Simulation summary

SrMg2PtZn (space group #107) | r2SCAN meta-GGA | ⟨q_Bader⟩(Sr): 1.38 e | ⟨q_Bader⟩(Mg): 1.37 e | ⟨q_Bader⟩(Pt): -2.69 e | ⟨q_Bader⟩(Zn): -1.43 e